Computed values

When K2SnCl6 (Fm-3m, No. 225) (+2.4% [110] uniaxial strain) is calculated with DFT-r2SCAN, the calculated E_g (direct) is 2.785 eV. We ran DFT-r2SCAN on TaRuSi (Ima2, No. 46) and found that its distance from tantalum to the furthest atom in its first coordination sphere is 2.858 Å. When SnPbSi4Ge6 (Pm) (-4.5% biaxial strain in the (010) plane, other dimensions held) is calculated with RPBE+SOC, the N(E) within ~0.4 eV of E_F is 0.054 states/eV per atom. When LaZrNO2 (I212121) is calculated with DFT-PBEsol, the volume is 13.9 Å³ per atom. We ran BLYP on HfGeSi2O8 (P3m1) and found that its average electron effective mass is 0.73 m_e. We ran DFT-PBEsol on MgMn3Se4 (P-4m2, No. 115) and found that its volume is 23.8 Å³ per atom. When a 2D form of WMoS4 is calculated with DFT-PBE, the calculated band-gap energy is 1.82 eV. When GaAlO3 (R32, No. 155) (under biaxial strain of -1.2% in the (11-20) plane) is calculated with MACE-MPA-0 (machine-learned potential), the volume is 9.2 Å³ per atom. When Al8NAs4Sb3 (P3m1) (at 1.5 GPa) is calculated with DFT-PBEsol, the N(E) within ~0.4 eV of E_F is 0.088 states/eV per atom. When HfZr2NbO8 (Pmm2, No. 25) is calculated with DFT-PBE, the enthalpy of formation is -3.17 eV per atom. We ran PBE+U on Sr3NiNb2O9 (P-3m1) and found that its largest local spin magnetic moment μ_spin is 1.790 μB. We ran DFT-r2SCAN on Cu3AsSe2S2 (Cmm2, No. 35) and found that its density is 5.142 g/cm3, its mean nearest-neighbour distance is 2.342 Å, its cell length a is 7.598 Å, its b-axis lattice constant is 7.655 Å, its unit cell dimension c is 5.415 Å and its As-site bond length averaged over the 4 nearest neighbours is 2.396 Å. We ran SevenNet-l3i5 (machine-learned potential) on Hf2ZrO6 (I4/mmm, No. 139) (at p = 4 GPa) and found that its volume is 10.9 Å³ per atom. We ran DFT-PBE on a 2D form of SnGeBi4Te8 (uniaxial strain of +1.5% in the sheet plane, transverse to the shortest primitive vector) and found that its cell length a is 4.398 Å, its b-axis lattice constant is 7.778 Å, its mean nearest-neighbour distance is 3.076 Å, its z_max − z_min of the atomic positions is 11.15 Å, its shortest bond length from Bi to its first coordination sphere is 3.069 Å and its distance from bismuth to the furthest atom in its first coordination sphere is 3.359 Å. We ran DFT-PBE on PbSiO3 (Pm-3m, No. 221) (remark: without LO-TO splitting) and found that its highest Γ-point phonon frequency is 523 cm-1. When B4 ZnO (under biaxial strain of +1.5% in the (11-20) plane) is calculated with rigid-ion Morse (force field), the total energy per atom referenced to zero strain is 2.743 meV/atom and the mean in-plane stress (negative in compression) is 2.612 GPa.